Calculated properties

single Y atom on freestanding 1H-WS2 monolayer with one S vacancy in the top S layer, initial adsorption site, atom arriving from below
functional: r2SCAN+rVV10
remark: this method missed its lab check
height relative to the layer mid-plane (negative below): -3.39 angstrom